Formula & Symmetry & Case & Method & Remark & Result \\
\hline
Pr2Ti2O5S2 & I4/mmm & - & r²SCANh & 4f levels left out & calculated minimum direct band gap 1.93 eV; calculated SOC-corrected band gap 1.85 eV \\
Li1 Mg6 & P6_3/m, #176 & - & r²SCAN & - & K_0 36 GPa \\
monoclinic Ag2CO3 & - & temperature: 300 & Boltzmann equation in the hybrid HSE06+D3 & relaxed again to an a axis 7% shorter than its try's & average phonon linewidth-to-frequency ratio at 300 K from the Boltzmann transport equation with HSE06 12.01 % \\
Ag1 Ta2 Te4(10-1) slab & Pm, #6 & - & r²SCAN+rVV10 & - & γ_surf 0.44 J m⁻² \\
CdAlSbTe & R3m & - & r²SCAN+rVV10 & - & calculated electronic band gap 1.50 eV \\
Tl2Cu2SnS4 & Ibam & - & Boltzmann equation in r²SCAN & - & average phonon broadening relative to mode frequency at 300 K from the BTE with the r2SCAN functional 66.10 % \\
Cd2 S1 Se1 & Pna2_1, #33 & - & r²SCAN+rVV10 & - & K_0 58 GPa \\
Sb1 Sc2 Te1 & P6_3/mmc, #194 & - & r²SCAN+rVV10 & - & heat of formation -1.25 eV atom⁻¹ \\